Computed values

[r²SCAN + a Boltzmann size-effect model] Pd2CaP2 in I4/mmm, (001) top surface, current along [100], single crystal with fully diffuse surfaces (remark: not checked against measurements; its bulk resistivity comes from a calculation that missed its lab check): resistivity of a 5 nm wide square wire at 295 K = 66.1 micro-ohm cm, resistivity of a 10 nm wide square wire at 295 K = 48.8 micro-ohm cm, resistivity of a 20 nm wide square wire at 295 K = 39.7 micro-ohm cm
[r²SCAN + a Boltzmann size-effect model] Ta2N in P-3m1, (10-10) top surface, current along [-12-10], single crystal with fully diffuse surfaces (remark: not checked against measurements; its bulk resistivity comes from a calculation that missed its lab check): resistivity of a 5 nm wide square wire at 295 K = 46.5 micro-ohm cm, resistivity of a 10 nm wide square wire at 295 K = 33.9 micro-ohm cm, resistivity of a 20 nm wide square wire at 295 K = 27.8 micro-ohm cm
[r²SCAN with spin–orbit coupling + a Boltzmann size-effect model] half-Heusler BiNiMg, averaged over orientations, single crystal with fully diffuse surfaces (remark: not checked against measurements; its bulk resistivity comes from a calculation that missed its lab check): resistivity of a 5 nm wide square wire at 295 K = 37.3 micro-ohm cm, resistivity of a 10 nm wide square wire at 295 K = 24.3 micro-ohm cm, resistivity of a 20 nm wide square wire at 295 K = 17.8 micro-ohm cm, resistivity of a 50 nm wide square wire at 295 K = 14.0 micro-ohm cm
[PBEsol + a Boltzmann size-effect model] Ag2LiGe in Fm-3m, averaged over orientations, single crystal with fully diffuse surfaces (remark: not checked against measurements; its bulk resistivity comes from a calculation that missed its lab check): resistivity of a 5 nm wide square wire at 295 K = 33.8 micro-ohm cm, resistivity of a 10 nm wide square wire at 295 K = 22.4 micro-ohm cm, resistivity of a 20 nm wide square wire at 295 K = 16.6 micro-ohm cm, resistivity of a 50 nm wide square wire at 295 K = 13.3 micro-ohm cm
[r²SCAN + a Boltzmann size-effect model] GaPtLi2 in F-43m, (001) top surface, current in that plane and perpendicular to [110], single crystal with fully diffuse surfaces (remark: not checked against measurements; its bulk resistivity comes from a calculation that missed its lab check): resistivity of a 5 nm wide square wire at 295 K = 24.6 micro-ohm cm, resistivity of a 10 nm wide square wire at 295 K = 16.5 micro-ohm cm, resistivity of a 20 nm wide square wire at 295 K = 12.4 micro-ohm cm
[r²SCAN + a Boltzmann size-effect model] CaNiN in P42/mmc, (001) top surface, current in that plane and perpendicular to [100], single crystal with fully diffuse surfaces (remark: not checked against measurements; its bulk resistivity comes from a calculation that missed its lab check): resistivity of a 5 nm wide square wire at 295 K = 6.79 micro-ohm cm, resistivity of a 10 nm wide square wire at 295 K = 4.77 micro-ohm cm, resistivity of a 20 nm wide square wire at 295 K = 3.72 micro-ohm cm
[r²SCAN with spin–orbit coupling + a Boltzmann size-effect model] Nb, averaged over orientations, single crystal with fully diffuse surfaces (remark: not checked against measurements; the phonons aren't converged): resistivity of a 5 nm wide square wire at 295 K = 27.3 micro-ohm cm, resistivity of a 10 nm wide square wire at 295 K = 23.2 micro-ohm cm, resistivity of a 20 nm wide square wire at 295 K = 21.3 micro-ohm cm, resistivity of a 50 nm wide square wire at 295 K = 20.2 micro-ohm cm
[r²SCAN + a Boltzmann size-effect model] ScNi2Ga in Fm-3m, (110) top surface, current along [1-10], single crystal with fully diffuse surfaces (remark: not checked against measurements; its bulk resistivity comes from a calculation that missed its lab check): resistivity of a 5 nm wide square wire at 295 K = 41.8 micro-ohm cm, resistivity of a 10 nm wide square wire at 295 K = 31.2 micro-ohm cm, resistivity of a 20 nm wide square wire at 295 K = 26.1 micro-ohm cm
[r²SCAN + a Boltzmann size-effect model] δ-SnAu, (11-20) top surface, current along [0001], single crystal with fully diffuse surfaces (remark: not checked against measurements; its bulk resistivity comes from a calculation that missed its lab check): resistivity of a 5 nm wide square wire at 295 K = 45.4 micro-ohm cm, resistivity of a 10 nm wide square wire at 295 K = 29.3 micro-ohm cm, resistivity of a 20 nm wide square wire at 295 K = 21.0 micro-ohm cm
[r²SCAN + a Boltzmann size-effect model] LuNi2Si2 in I4/mmm, (110) top surface, current in that plane and perpendicular to [1-11], single crystal with fully diffuse surfaces (remark: not checked against measurements; its bulk resistivity comes from a calculation that missed its lab check): resistivity of a 5 nm wide square wire at 295 K = 40.1 micro-ohm cm, resistivity of a 10 nm wide square wire at 295 K = 29.0 micro-ohm cm, resistivity of a 20 nm wide square wire at 295 K = 23.4 micro-ohm cm
[r²SCAN + a Boltzmann size-effect model] SnNi3 in P63/mmc, (11-20) top surface, current in that plane and perpendicular to [0001], single crystal with fully diffuse surfaces (remark: not checked against measurements; its bulk resistivity comes from a calculation that missed its lab check): resistivity of a 5 nm wide square wire at 295 K = 66.3 micro-ohm cm, resistivity of a 10 nm wide square wire at 295 K = 41.4 micro-ohm cm, resistivity of a 20 nm wide square wire at 295 K = 28.8 micro-ohm cm
[r²SCAN + a Boltzmann size-effect model] bcc Mg, averaged over orientations, single crystal with fully diffuse surfaces (remark: not checked against measurements; the phonons aren't converged; the lattice has imaginary phonons at 295 K in one or more functionals): resistivity of a 5 nm wide square wire at 295 K = 24.1 micro-ohm cm, resistivity of a 10 nm wide square wire at 295 K = 15.1 micro-ohm cm, resistivity of a 20 nm wide square wire at 295 K = 10.5 micro-ohm cm, resistivity of a 50 nm wide square wire at 295 K = 7.74 micro-ohm cm